Computed values

When VCrMnAl (space group No. 216) is calculated with r²SCAN with spin–orbit coupling, the spin magnetization is 0.67 T.
We ran r²SCAN with spin–orbit coupling on ZrCrAl₆ (space group No. 123) and found that its spin magnetization is 0.22 T.